First-principles data

trirutile Ta₂VO₆, (100)-plane biaxial strain: +1% by GGA-PBEsol (remark: not the ground state) → largest spin moment on one atom 2.209 μB, energy relative to the unstrained cell 1.530 meV/atom, mean in-plane stress, positive in tension 2.213 GPa